Calculations on trigonal ReWS2Te2 in P3m1 with rVV10 yield a ρ_calc of 8.709 g cm⁻³, an average nearest-neighbour interatomic distance of 2.548 Å, a length of lattice vector a of 3.375 Å, a c-axis length of 13.33 Å and an average distance from the Re site to its 6 nearest neighbors of 2.607 Å.
With rev-vdW-DF2, we obtain for CdSnSe2 in P4mm a ρ_calc of 5.949 g cm⁻³, an average nearest-neighbour interatomic distance of 2.773 Å, a length of lattice vector a of 5.252 Å, a c-axis length of 3.938 Å and an average distance from the Se site to its 4 nearest neighbors of 2.835 Å.